Computed values

crystal & space group & case & theory & remark & result & measured \\
\hline
GeO2 & - & Li migration by the interstitial mechanism, rutile, charge +1 & r2SCAN & this method missed its lab check & energy barrier to migration along [0 0 1] 0.00 eV & - \\
chalcopyrite copper gallium diselenide & I$\bar{4}$2d & Cu interstitial migration, ion charge: 1, path: the easiest & r²SCAN on a learned potential's paths & - & E$_m$ 0.10 eV & - \\
rhombohedral lanthanum aluminate & - & Sn interstitial migration, q=+4 & HSE06 & In r2SCAN a form with the displaced host atom further from the guest, or the host further rearranged, lies up to 0.5 eV below the lowest compact form & 3D migration barrier 3.11 eV & - \\
HfO2 & - & Ca migration by the interstitial mechanism, polar orthorhombic, charge +2 & RPA+ on HSE06's orbitals & r2SCAN's barrier changed by +0.47 eV from the smaller supercell to the larger, so it may not be converged in the cell's size; r2SCAN's value in the smaller cell, where this and the later corrections are taken, differs from the larger cell's by 0.48 eV; this method missed its lab check & energy barrier to migration along [0 0 1] 2.25 eV & - \\
anatase titanium dioxide & - & H interstitial migration, q=+1 & r2SCAN & - & migration barrier in the (0 0 1) plane 0.50 eV; upper-bound migration barrier for 3D percolation 1.10 eV & - \\
ZrO2 & - & F migration by the vacancy mechanism, tetragonal, on O's site, paired with a vacancy of O, charge +3 & HSE06 & The guest and the vacancy have formal charges of one sign, so they may repel, and be kept together only by the definition; this method missed its lab check & migration barrier in the (0 0 1) plane 0.58 eV & - \\
zinc oxide (ZnO) & - & Sn interstitial migration, q=+2 & r2SCAN & this method missed its lab check & migration barrier in the (0 0 1) plane 1.01 eV & - \\
SiC & - & W migration by the interstitial mechanism, 3C, charge +1, unpaired electrons: 1 & HSE06 & this method missed its lab check & 3D migration barrier 1.62 eV & - \\
zinc-blende boron nitride & - & Br interstitial migration, q=+1 & HSE06 & this method missed its lab check & 3D migration barrier 5.77 eV & - \\
ordered crystalline IGZO & - & Li interstitial migration, q=+1 & CCSD(T) embedded in RPA+ & this method missed its lab check & energy barrier to migration along [0 1 0] 0.34 eV & - \\
rhombohedral lithium tantalate & - & Ga interstitial migration, q=+3 & HSE06 & - & migration barrier in the (0 0 1) plane 2.49 eV & - \\
tungsten (W) & - & W-vacancy-assisted migration of W-site Ta & r2SCAN & - & 3D migration barrier 1.90 eV; highest transition state energy for dopant hopping 1.61 eV; diffusion activation energy 5.58 eV; vacancy formation energy (E$_{vf}$) 3.67 eV; E$_b$(sol–vac) (attraction positive) -0.01 eV & W (phase not stated): activation energy of diffusion = 6.07 eV (for Ta, 1578 to 2648 K, tracer) \\
C & - & Mn migration by the interstitial mechanism, diamond-cubic, charge 0, unpaired electrons: 1 & RPA+ on HSE06's orbitals & If the spin changes on the way, to 3 unpaired electrons, the barrier in r2SCAN could be as low as 1.38 eV; If the spin changes on the way, to 3 unpaired electrons, the barrier in HSE06 could be as low as 0.82 eV & 3D migration barrier 1.80 eV & - \\
β-silicon nitride & - & Br interstitial migration, q=+1 & r2SCAN & this method missed its lab check & energy barrier to migration along [0 0 1] 0.29 eV & - \\
ordered ferroelectric HZO & - & Mg interstitial migration, q=+2 & r2SCAN & this method missed its lab check & energy barrier to migration along [1 0 0] 2.37 eV & - \\
gallium phosphide (GaP) & - & P-vacancy-assisted migration of P-site As, q=+1 & r2SCAN & - & 3D migration barrier 2.89 eV; highest transition state energy for dopant hopping 2.48 eV & - \\